CCHCHCCHCC adsorbed on Rh(211) / r2SCAN+rVV10//rev-vdW-DF2 (remark: the same calculation in rev-vdW-DF2 missed its lab check; the slab's lower magnetic state isn't used) / formation energy (against CH4(g) and H2(g)) 7.74 eV
AlCl₃F* on γ-TiAl(110) with Al termination / optB88-vdW//rev-vdW-DF2 (remark: the same calculation in rev-vdW-DF2 missed its lab check) / formation energy (against Al(s), HCl(g), HF(g) and H2(g)) -6.89 eV
N on O's site in amorphous In-Ga-Zn oxide (In:Ga:Zn = 1:3:2), at an O site originally bonded to Ga at 1.85 Å, In at 2.06 Å, In at 2.12 Å, Zn at 2.47 Å, Fermi level at the conduction band minimum, against ½N2 and ½O2 / DD-PBE0 (remark: a learned potential made the glass; not checked against measurements, and a related check on crystals missed; a single hole may be bound too weakly; one site in one model) / formation energy (charge 0) 4.64 eV
N_O defect in a-In-Ga-Zn-O with a cation ratio of In:Ga:Zn = 5:1:3, for E_F at the conduction band minimum and ½N₂ and ½O₂ reservoirs, at the oxygen site formerly bound to zinc at 1.90 and 2.10 Å and indium at 2.11 and 2.15 Å / HISS (remark: a learned potential made the glass; not checked against measurements, and a related check on crystals missed; one site in one model) / formation energy (charge +1) 5.89 eV / formation energy (charge -1) 3.88 eV
F interstitial in 1:1:2 (In:Ga:Zn) amorphous In-Ga-Zn oxide, at a site where it rests at charge -1 as a fluoride ion, with F bonded to In at 2.15 Å, In at 2.19 Å, Zn at 2.20 Å, In at 2.28 Å, Fermi level at the conduction band minimum, against ½F2 / HSE06 (remark: a learned potential made the glass; not checked against measurements; one site in one model) / formation energy (charge -1) -2.55 eV
B2/Ir(111) adsorption system / optB88-vdW//rev-vdW-DF2 (remark: the same calculation in rev-vdW-DF2 missed its lab check) / formation energy (against BH3(g) and H2(g)) -2.46 eV
Mo(cyclo[CCHCHCHCH]) adsorbed on Mo(110) / optB88-vdW//rev-vdW-DF2 (remark: the same calculation in rev-vdW-DF2 missed its lab check) / formation energy (against Mo(s), CH4(g) and H2(g)) 5.11 eV
Ru(CH₂CHCH₂)(CH₂CHCH)/Ru(0001) adsorption system / RPBE//rev-vdW-DF2 (remark: the same calculation in rev-vdW-DF2 missed its lab check) / formation energy (against Ru(s), CH4(g) and H2(g)) 7.29 eV
Al(CH₃) on Al/Sc-terminated Al₃Sc(111) with 13.8 preadsorbed Al atoms/nm², cell cross-section 1.16 nm^2 / r2SCAN+rVV10//rev-vdW-DF2 (remark: the same calculation in rev-vdW-DF2 missed its lab check on clean surfaces) / formation energy (against Al(s), CH4(g) and H2(g)) 0.41 eV / change in adsorption energy from the clean surface (positive if weaker) 0.38 eV
Mo(OH)Cl₄(ads) on Mo₃Si(110) with Si termination / r2SCAN+rVV10//rev-vdW-DF2 (remark: the same calculation in rev-vdW-DF2 missed its lab check) / formation energy (against Mo(s), HCl(g), H2O(g) and H2(g)) -4.72 eV
SiFI adsorbed on Si-terminated tetragonal MoSi2(112) / r2SCAN+rVV10//rev-vdW-DF2 (remark: the same calculation in rev-vdW-DF2 missed its lab check; some starts fell apart, so it may be short-lived) / formation energy (against HF(g), SiH4(g), HI(g) and H2(g)) -2.77 eV
interstitial hydrogen near the interface between amorphous ZrO₂ and the underlying amorphous Al₂O₃, host a-ZrO₂, depth from interface 1: 2.8 Å, bonded neighbors: 1 O at q = +1, 2 Zr at q = -1, Fermi level: VBM of a-ZrO₂, reservoir: H₂ molecules / HSE06 (remark: one site in one model; the H stays a proton, with its electrons on the stack's own atoms; not checked against measurements) / formation energy (charge 0) 1.19 eV
interstitial O in amorphous In-Ga oxide (In:Ga = 2:1), at a site where it rests at charge 0 as a peroxide ion, with O bonded to Ga at 2.02 Å, Ga at 2.02 Å, In at 2.30 Å, and O bonded to In at 2.20 Å, In at 2.21 Å, Fermi level at the conduction band minimum, against ½O2 / r2SCAN (remark: a learned potential made the glass; not checked against measurements, and a related check on crystals missed; one site in one model) / formation energy (charge 0) 0.75 eV / formation energy (charge -2) -0.49 eV
substitutional hydrogen on an oxygen site (H_O) in amorphous InGaZnO₄, averaged over sites, E_F = CBM, ½O₂ and ½H₂ references / HSE06 (relaxed in HSE06) (remark: a learned potential made the glass; not checked against measurements; some of its traps are shallow in r2SCAN, and may ionise in a larger cell) / formation energy (charge -1) 4.67 eV
an O vacancy in amorphous In-Ga-Zn oxide (In:Ga:Zn = 4:2:3), mean over 3 sites with 2 In + 2 Zn around the O site, Fermi level at the conduction band minimum, against ½O2 / HSE06 (remark: a learned potential made the glass; not checked against measurements; some of its traps are shallow in r2SCAN, and may ionise in a larger cell) / formation energy (charge 0) 3.56 eV
MoH(ads) on Mo₅Si₃(110) with Si termination / rev-vdW-DF2 (remark: this method missed its lab check) / formation energy (against Mo(s) and H2(g)) 1.02 eV
substitutional N on the O site in amorphous In-Zn-O (In:Zn = 2:1), for E_F at the conduction band minimum and ½N₂ and ½O₂ reservoirs, at the oxygen site formerly bound to zinc at 1.96 and 2.04 Å and indium at 2.13 and 2.20 Å / r2SCAN (remark: a learned potential made the glass; not checked against measurements, and a related check on crystals missed; a single hole may be bound too weakly; one site in one model) / formation energy (charge 0) 4.80 eV
dmap adsorbed on Al/Ni-terminated NiAl(110), dmap: 1-dimethylamino-2-propoxide / RPBE//rev-vdW-DF2 (remark: the same calculation in rev-vdW-DF2 missed its lab check) / formation energy (against CH4(g), H2O(g), NH3(g) and H2(g)) 5.55 eV
Ni(cyclo[CCHCHCHCH])(NO) adsorbed on Si-terminated NiSi2(111) / RPBE//rev-vdW-DF2 (remark: the same calculation in rev-vdW-DF2 missed its lab check) / formation energy (against Ni(s), CH4(g), NH3(g), H2O(g) and H2(g)) 9.49 eV
CH₃CH₂CHC(ads) on Al₃Ti(110) with Al termination / r2SCAN+rVV10//rev-vdW-DF2 (remark: the same calculation in rev-vdW-DF2 missed its lab check) / formation energy (against CH4(g) and H2(g)) 3.91 eV
an interstitial N2 molecule in amorphous In-Ga-Zn oxide (In:Ga:Zn = 3:1:1), at a site beside a void where it rests at charge 0 as an N2 molecule, with N bonded to no metal, and N bonded to no metal, Fermi level at the conduction band minimum, against N2 gas / HSE06 (relaxed in HSE06) (remark: a learned potential made the glass; not checked against measurements; without dispersion; one site in one model) / formation energy (charge 0) 0.89 eV
V_O near the a-HfO₂/a-Al₂O₃ interface, d = 0.5 Å from interface 2 into a-HfO₂, first shell 1 Al / 3 Hf, E_F = E_V (a-HfO₂), μ ref. O₂ molecule / HISS (remark: one site in one model; not converged with the cell's size; not checked against measurements) / formation energy (charge -2) 16.42 eV
V_O near the a-HfO₂/a-In₃GaZn₂O₈ interface, 5.5 Å deep in a-HfO₂ from interface 1, bonded to 4 Hf, for E_F at the valence band edge of a-In₃GaZn₂O₈ and O₂ molecules as the reservoir / HISS (remark: one site in one model; a nearby site is lower; a lower state of another sort isn't counted; a lower structure may be missing; not checked against measurements) / formation energy (charge +2) -1.20 eV
CF₂C(O)CC(CF₃)O/Cu(111) adsorption system / r2SCAN+rVV10//rev-vdW-DF2 (remark: the same calculation in rev-vdW-DF2 missed its lab check) / formation energy (against H2O(g), CH4(g), HF(g) and H2(g)) 11.11 eV
atomic Si on Co(0001) / RPBE//rev-vdW-DF2 (remark: the same calculation in rev-vdW-DF2 missed its lab check) / formation energy (against SiH4(g) and H2(g)) -0.11 eV
SiBr₂Cl adsorbed on the Si-terminated C54 TiSi₂(111) surface / r2SCAN+rVV10//rev-vdW-DF2 (remark: the same calculation in rev-vdW-DF2 missed its lab check) / formation energy (against HCl(g), SiH4(g), HBr(g) and H2(g)) -3.33 eV
interstitial N₂ molecule in 1:4:1 amorphous In-Ga-Zn oxide (ratio In:Ga:Zn), E_F = E_CBM, with respect to N₂(g), site bordering a void, geometry at charge 0: N₂ molecule, both N atoms without metal bonds / HSE06 (relaxed in HSE06) (remark: a learned potential made the glass; not checked against measurements; without dispersion; one site in one model) / formation energy (charge 0) 1.92 eV
cyclo[CH2CH2CH2CH2CH] adsorbed on N-terminated ε-TaN(10-11) / RPBE//rev-vdW-DF2 (remark: the same calculation in rev-vdW-DF2 missed its lab check) / formation energy (against CH4(g) and H2(g)) 4.40 eV
Al(CH₃CH(CH₂)CH₃)2/IrAl(110) (Al/Ir-terminated) / rev-vdW-DF2 (remark: this method missed its lab check) / formation energy (against Al(s), CH4(g) and H2(g)) 2.89 eV
BN on Al/Co-terminated CoAl(110) / rev-vdW-DF2 (remark: this method missed its lab check) / formation energy (against BH3(g), NH3(g) and H2(g)) -1.10 eV
substitutional F on the O site in amorphous In-Zn-O (In:Zn = 5:1), former O site (4 × In, originally 2.08, 2.17, 2.28, 2.29 Å), E_F at CB edge, vs. 1/2 F₂ and 1/2 O₂ / HSE06 (relaxed in HSE06) (remark: a learned potential made the glass; not checked against measurements; one site in one model; in a larger cell the conduction band may take its electrons) / formation energy (charge -1) -0.24 eV
SiCl₂CH₂CHCH₂(ads) on CoSi₂(111) with Si termination / r2SCAN+rVV10//rev-vdW-DF2 (remark: the same calculation in rev-vdW-DF2 missed its lab check) / formation energy (against CH4(g), SiH4(g), HCl(g) and H2(g)) -0.34 eV